First-principles data

* clean Ru(0001) vs. methylated amorphous SiO2 as a proxy for SiOCH, with Si-CH3 and OH densities of 2.8 and 1.4 nm⁻², initial uptake of (1,3-cyclohexadiene)(p-cymene)ruthenium after the inhibitor bis(dimethylamino)dimethylsilane (100 Pa; a full layer wherever it stays), precursor pressure of 10 Pa: transition-state theory on optB88-vdW//r²SCAN+rVV10 (no better than guessing on published processes) (remark: r2SCAN+rVV10 missed its lab check on sticking probabilities; first steps on ideal surfaces, not a film's selectivity; one patch of a glass that a learned potential made; the limits are for a further step that takes 1 s or no time; the slab may have a lower form; this approach missed its lab check on selectivity; uptake on Ru(0001) may be too high; uptake on SiOCH is rough) minimum log10 ratio of the uptake rate on Ru(0001) to that on SiOCH at 150 °C -5.7, minimum log10 ratio of the uptake rate on Ru(0001) to that on SiOCH at 250 °C -4.6, minimum log10 ratio of the uptake rate on Ru(0001) to that on SiOCH at 350 °C -3.7, upper limit of log10 of the uptake rate on Ru(0001) over that on SiOCH at 150 °C -3.9, upper limit of log10 of the uptake rate on Ru(0001) over that on SiOCH at 250 °C -3.0, upper limit of log10 of the uptake rate on Ru(0001) over that on SiOCH at 350 °C -1.3